DFT results

amorphous HfO2 with 6.7 OH/nm², reaction O-H* + Hf(NMe2)4 → O-Hf(NMe2)3* + HNMe2 (Hf(NMe2)4 = tetrakis(dimethylamido)hafnium) at a full inhibitor layer of 1,2-ethanedithiol (bound by ethanedithiol + OH* → C2H5S2* + H2O; 3.3 per nm²), less one molecule per cell,, A = 1.19 nm² per cell | HSE06-D3(BJ)//r²SCAN+rVV10 (remark: not checked against measurements; one patch of a glass that a learned potential made) | energy of the adsorbed products relative to the separated reactants: -1.66 eV | reaction energy to the fully separated products, referenced to the separated reactants: -1.65 eV
amorphous SiO2 with 4.1 OH/nm², reaction Ru(tmm)(CO)3 → Ru(tmm)(CO)2* + CO (Ru(tmm)(CO)3 = tricarbonyl(trimethylenemethane)ruthenium) at a full inhibitor layer of phenylphosphonic acid (bound by PhPO3H2 + OH* → PC6H6O3* + H2O; 3.4 per nm²), less one molecule per cell,, A = 1.45 nm² per cell | HSE06-D3(BJ)//r²SCAN+rVV10 (remark: not checked against measurements; one patch of a glass that a learned potential made; the slab has a lower form) | energy of the adsorbed products relative to the separated reactants: 1.92 eV
bare TiN(100), reaction [C2H5S]* + Ru(tmm)(CO)3 → [C2H5S]Ru(tmm)(CO)2* + CO (Ru(tmm)(CO)3 = tricarbonyl(trimethylenemethane)ruthenium) at a full inhibitor layer of diethyl sulfide (bound by Et2S → C2H5S* + C2H5*; 2.2 per nm²), 1.78 nm² cell | r²SCAN+rVV10 (remark: not checked against measurements; other bonds change too) | energy of the adsorbed products relative to the separated reactants: -0.21 eV
bare (0001) face of ruthenium, reaction [C4H6O2]H* + RuO4 → [C4H6O2]ORuO2(OH)* at a full inhibitor layer of butanoic acid (bound by nPrCOOH → C4H7O2* + ½ H2; 6.3 per nm²), less one molecule per cell,, A = 1.57 nm² per cell | rev-vdW-DF2//r²SCAN+rVV10 (remark: not checked against measurements) | energy of the adsorbed products relative to the separated reactants: -0.90 eV